Cd5S2SeTe2 [C2/m] | DFT (r2SCAN) | ⟨d⟩ from the Cd site to its 6 NNs 2.892 Å
SrAgPtSi2 [I-4m2] | hybrid DFT (HSE06) | computed bandgap 0.00 eV
Ca3Ga3Ge2SbO14 [P321] | DFT (PBEsol) | Voigt–Reuss–Hill shear modulus 34.42 GPa | Young's modulus E in the Hill approximation 93.27 GPa | C11 141.2 GPa | C12 83.48 GPa | C13 76.96 GPa
Na2InAlSe4 [I-4] | DD-RSH-CAM | computed lowest direct bandgap 3.709 eV
BeHgMgTe3 [Imm2] | GAM | directionally averaged hole effective mass (harmonic mean) 0.221 m0
Hf2S [P6_3/mmc] | DFT (LDA) | atomic volume 18.4 Å^3/atom
Zn4CdS2Te3 [Cm] | Stillinger-Weber (force field) | aggregate shear-wave velocity V_S 2.374 km s⁻¹ | θ_D from the mean sound velocity 267.6 K
Cu2InGaS4 [I-4] | DFT (r2SCAN) | atomic volume 19.9 Å^3/atom
Cd2Sn2As2PSb [C2] | TASK | m_e* 0.04 m0
TiMo2Si2C5 [P3m1] | AM05 | N(E) within ~0.2 eV of E_F 0.361 states/eV per atom
ordered Sn0.4Si0.1Ge0.5 [R3m] | DFT (r2SCAN) | N(E) within ~0.4 eV of E_F 0.052 states/eV per atom | maximum phonon frequency at Γ (simulation cell) 378.8 cm^-1 | ΔE_mix vs. R3m Sn2Si3 and R3m Sn2Ge3 2.492 meV/atom
Pb2SnS2Se [P3m1] | PET-OMat-S (machine-learned potential) | E_f -0.51 eV per atom
rhombohedral BaBiO3 [R-3], +1.6% axial strain along [0001] at fixed cross-section | DFT (r2SCAN) | elastic strain energy 2.236 meV/atom | axial stress under uniaxial loading (tensile positive) 2.670 GPa
Co9CuPd2 [Immm] | GAM | E_f 0.10 eV per atom
Cs2CaCd2S4 [C2/m], -1.2% uniaxial strain parallel to [100] | DFT (r2SCAN) | elastic strain energy 0.555 meV/atom | axial stress under uniaxial loading (tensile positive) -0.510 GPa
Sr2LaTaSe6 [R-3], constrained to the Ba2LaTaSe6 lattice | DFT (PBEsol) (remark: doubtful) | ε_∞ (isotropic average) 11.02 | direction-averaged n(0) 3.320